{"compound": "C interstitial near the SiO2/4H-SiC(11-20) interface", "system": "interface 2, 0.7 Å into a-SiO2, charge +2: bonded to 1 C + 1 O, charge -2: bonded to 1 O + 2 Si", "method": "HSE06", "remark": "one site in one model; includes a wider rearrangement of the stack; this method missed its lab check", "effective U for charge state +1 [eV]": -1.38, "effective U for charge state 0 [eV]": 2.77}